DFT results

Task: estimate the r²SCAN result for niobium copper silicide (Nb$_2$CuSi$_2$) in Immm, No. 71.
Answer: calculated band gap E$_g$ 0.0 eV